First-principles data

With DFT-HSE06, we obtain for Co3Si4 in C2/m, monoclinic a density of states within about 0.4 eV of the Fermi energy of 0.428 states/eV per atom. With rVV10, we obtain for neutral S on the Pt site (site 2 of 3) in Pt3SnS4Se4 in P3m1, trigonal (48-atom cell) a density of states within about 0.4 eV of the Fermi energy of 0.181 states/eV per atom. Calculations on the (110) surface of MgZrZn2 in Fm-3m (16.1 Å film) with DFT-HSE06 yield a workfunction of 4.29 eV. With rVV10, we obtain for an O atom occupying a S lattice site in 2H-TaS2 (1 in 16) a ΔE_sub of -1.77 eV. Calculations on Ta2BaO6 in C2/m, monoclinic with SG4 (remark: doubtful) yield a hole effective mass (harmonic mean over directions) of 1.325 m_0. With DFT-r2SCAN, we obtain for an In2Ag2GeO6(010) slab in C2/m, monoclinic (9.5 Å film) an EA of 3.99 eV. Calculations on a neutral Sb vacancy in In4As3Sb in I-42m (32-atom cell, from the pure elements) with DFT-PBEsol yield an energy of formation of 2.29 eV. Calculations on a GaCo3Sc2(10-10) slab in P63/mmc, hexagonal (12.9 Å film) with DFT-PBEsol yield a workfunction of 3.53 eV.